Computed values

| Formula | Symmetry | Case | Method | Remark | Result |
|---|---|---|---|---|---|
| Mn3Al2Ge | Cmmm | - | r²SCAN, from the Fermi surface | - | mean plasma energy ħω_p 3.70 eV |
| MgOSc2 | R-3m | H_i | r²SCAN | - | binding energy of a single interstitial H atom 0.96 eV; relaxation volume of one H interstitial 0.5 Å³; total magnetic moment of the cell with one extra H atom relative to the pristine cell 0.00 μ_B |
| O19Sr8V6 | C2/m | - | r²SCAN | - | enthalpy of formation -2.99 eV/atom |
| Be2GeSiAs4 | I-4 | - | r²SCAN | - | ρ 4.48 g/cm³; ΔE vs. competing phases 0 meV atom⁻¹; cohesive energy (E_coh) 3.71 eV/atom |
| CaNd2Te4 | I-42d | (100) surface | r²SCAN | - | non-dissociative H2 adsorption energy with the r2SCAN functional -0.13 eV |
| Ag2BaIn2 | Pnma | - | r²SCAN | - | bulk modulus B_0 48 GPa |
| CuAlGeSe4 | I-4 | - | DD-r²SCANH with spin-orbit coupling | - | minimum direct energy gap less the fundamental gap with the dielectric-dependent hybrid DD-r²SCANH 0.06 eV |
| HfOS | P213 | - | r²SCAN | - | magnetic moment 0.00 μ_B/atom |
| Hf5NSi3 | P63/mcm | P_i | r²SCAN | - | total magnetic moment of the cell with one extra P atom relative to the pristine cell 0.00 μ_B |
| Ba3Al2P4 | C2/c | - | HSE06 with spin-orbit coupling | - | minimum direct gap minus fundamental gap from HSE06 with spin-orbit coupling 0.00 eV; HSE06 band gap reduction due to spin-orbit coupling 0.01 eV |
| SrAg2GeSe4 | I-4 | - | r²SCAN | - | theoretical energy band gap 1.01 eV |
| wurtzite InSb | P63mc | Ti on In's site | the study of a defect (r²SCAN+rVV10, against HSE06's band edges) | - | defect formation energy (DFE) with E_F at the center of the band gap, under defect-favoring growth conditions 1.53 eV |
| 211 MAX phase AlCZr2 | - | - | r²SCAN | - | surface energy γ of the lowest-energy face in its most stable termination at the carbon-rich limit 1.92 J/m^2; work function of the most stable termination of the lowest-energy surface in the C-rich limit 4.51 eV |
| La3AsO6 | Cmc21 | - | HSE06 | - | theoretical energy band gap 4.42 eV |
| Bi2Ga4O9 | P21212 | - | r²SCAN | - | STH binding energy 0.614 eV; single-particle level of the hole polaron measured from the VBM 1.76 eV |
| CsO8TmW2 | C2/c | - | HSE06 | 4f moments left out | magnetic moment 0.00 μ_B/atom |
| AsCu16N32P15 | I-4 | - | r²SCANh | - | theoretical energy band gap 3.00 eV |
| Rb3OCl | Pnma | - | HSE06 | - | theoretical energy band gap 2.65 eV |
| LaAg(CO3)2 | Pmc21 | - | HSE06 | - | theoretical energy band gap 4.53 eV |
| MgTiF6 | Fm-3m | no spin | PBE0 | - | enthalpy of formation -3.68 eV/atom |
| ZrMnAl | Amm2 | - | r²SCAN | 35% if the elements aren't told apart | area fraction of the dominant facet family in the Wulff shape 21 % |
| Ga2Se5 | C2/c | no spin | r²SCAN+rVV10 | - | ρ 5.06 g/cm³; cohesive energy (E_coh) 3.27 eV/atom |
| CaGe2Pd5 | Immm | - | r²SCAN | - | ρ 8.61 g/cm³; ΔE vs. competing phases 29 meV atom⁻¹; cohesive energy (E_coh) 4.41 eV/atom; total density of states (TDOS) at E_F 0.40 per eV per atom |
| Rh4Sc5Si10 | P4/mbm | (110) surface | RPBE | - | ΔE_ads of undissociated H2 at the RPBE level -0.15 eV |